SrBeAsH (space group #129), neutral antisite arsenic on the beryllium sublattice, 32-atom cell, μ_i = μ_i(pure element) by BEEF-vdW (remark: doubtful: it includes the strain energy of another functional's geometry) -> ΔE_f 3.15 eV
K2TlInO4 (space group #10), neutral thallium vacancy, 32-atom cell, μ_i = μ_i(pure element) by MACE-MPA-0 (machine-learned potential) -> ΔE_f 4.90 eV
Sr2ScPt4Zn3 (space group P-4m2), neutral Sc vacancy, 40-atom cell, from the pure elements by r2SCAN+SOC (remark: doubtful: it includes the strain energy of another functional's geometry) -> ΔE_f 2.68 eV
Ca2IrAgC (space group P4/mmm), neutral Ir vacancy, 30-atom cell, from the pure elements by r2SCAN meta-GGA -> ΔE_f 3.94 eV